Q: What does r2SCAN+rVV10 give for the band of the C-H stretch of CH2 bonded to C and N (the higher in wavenumber of 2 such; 2 modes per cell) at the reacting site after the step Hf(NEtMe)4 → Hf(NEtMe)3* + NEtMe* on bare Si(100), with buckled dimers (p(2×2)) (1.2 nm² cell) (remark: the product may have lower forms)?
A: The position of the band's lowest-lying mode in the harmonic approximation is 3004 cm^-1, the ω_harm (highest mode of the band) is 3034 cm^-1, the harmonic frequency (E ⊥ surface) is 3017 cm^-1 and the IR frequency in the harmonic approximation, with the E-field along the surface is 3029 cm^-1.

Task: estimate the r2SCAN+rVV10 result for wurtzite AlN with Y on 25% of the cation sites, with the dopants filling whole columns along c (stress-free, Al36Y12N48 cell, single domain) (remark: this method missed its lab check).
Answer: piezoelectric strain coefficient d33 9.3 pm/V, piezoelectric strain coefficient d31 -4.0 pm/V, piezoelectric strain coefficient d15 -4.8 pm/V and d33,f with in-plane substrate clamping, along c 6.35 pm/V